- Ta3W5Mo4 [C2/m, No. 12], (40-1)-oriented surface: r²SCAN specific surface energy 3.26 J m-2
- Cs2CuBi [Cmcm, No. 63], (100)-oriented surface: r²SCAN specific surface energy 0.14 J m-2
- CuNO3 [Cc, No. 9], (110)-oriented surface: r2SCAN+U+rVV10 (remark: may be polar) specific surface energy 0.37 J m-2
- Ba2SrB6S12 [R-3, No. 148], (0001)-oriented surface: r²SCAN specific surface energy 0.22 J m-2
- Ba2CuNbO6 [Fm-3m, No. 225], (111)-oriented surface: r²SCAN (remark: may be polar) specific surface energy 1.34 J m-2
- Zr2Ir6B [Fm-3m, No. 225], (110)-oriented surface: r²SCAN specific surface energy 2.89 J m-2
- Pd4Sn [R-3m, No. 166], (10-11)-oriented surface: r²SCAN specific surface energy 1.38 J m-2
- Ga4RhN5 [P-4m2, No. 115], (201)-oriented surface: r²SCAN specific surface energy 1.76 J m-2
- FeCo2Si3 [P212121, No. 19], (110)-oriented surface: r²SCAN specific surface energy 2.07 J m-2
- Ba9Pd6O2 [R-3, No. 148], (02-21)-oriented surface: r²SCAN specific surface energy 0.50 J m-2
- ScHf7Au8In8 [F-43m, No. 216], (111)-oriented surface: r²SCAN specific surface energy 1.40 J m-2
- CuIn2AsTe2 [I-4m2], (116) surface: r2SCAN+rVV10 specific surface energy 0.54 J m-2
- Sc2HfTaRu4 [R-3m, No. 166], (11-23)-oriented surface: r²SCAN specific surface energy 2.72 J m-2
- Lu2O3 [R-3c, No. 167], (11-20)-oriented surface: r²SCAN specific surface energy 1.67 J m-2
- ZrMoC2 [P63/mmc, No. 194], (10-13)-oriented surface: r²SCAN specific surface energy 2.62 J m-2
- CdBe3Se4 [P21, No. 4], (40-3)-oriented surface: r²SCAN specific surface energy 0.41 J m-2
- B2CS [I-42d, No. 122], (110)-oriented surface: r²SCAN specific surface energy 1.69 J m-2
- YPt2Sn [P63/mmc, No. 194], (10-13)-oriented surface: r²SCAN specific surface energy 1.30 J m-2
- NbO(PO4) [P212121, No. 19], (011)-oriented surface: r²SCAN specific surface energy 1.08 J m-2
- cubic Ag3PO4, (211)-oriented surface: r²SCAN specific surface energy 0.56 J m-2
- BaGdO2F [Imma, No. 74], (121)-oriented surface: r²SCAN specific surface energy 0.76 J m-2
- YNi2Zn3 [P6/mmm, No. 191], (11-20)-oriented surface, spin-paired calculation: GGA-PBEsol specific surface energy 1.57 J m-2
- ScHfFe4 [F-43m, No. 216], (210)-oriented surface: r²SCAN specific surface energy 2.47 J m-2
- NaTi12B6N6S6 [P-62m, No. 189], (0001)-oriented surface: r²SCAN specific surface energy 0.32 J m-2